Calculated properties

InGa2ScO6 (Cm) | r2SCAN | computed energy band gap 3.15 eV
GaAl5P6 (C222), neutral phosphorus self-interstitial, 24 atoms per supercell, pure elements as reference | SevenNet-0+D3(BJ) (machine-learned potential) | formation energy 2.34 eV
CdCuSeSO8 (Cm) | PBE | cell volume per atom 13.4 Å³/atom
HgTe(110) surface (F-43m), 11.8 Å thin film | PBE | electron affinity 4.58 eV [measured: HgTe (F-43m): electron affinity 5.5 eV]
HfW(100) surface (Cmmm), 10.0 Å thin film | PBEsol | density of states within about 0.2 eV of the Fermi energy 1.369 states/eV per atom
rammelsbergite (NiAs2) (Pnnm), (001) surface, 8.8 Å film | LDA | work function 4.87 eV
ordered Hg0.5Zn0.5Te (P3m1), neutral oxygen in an interstitial position, 36 atoms per supercell, pure elements as reference | SevenNet-0 (machine-learned potential) | formation energy -0.47 eV
Ta2MoSi6 (C222) | PET-MAD-S 1.6 (machine-learned potential) (remark: without LO-TO splitting) | maximum zone-center phonon frequency (no LO-TO splitting) 415 1/cm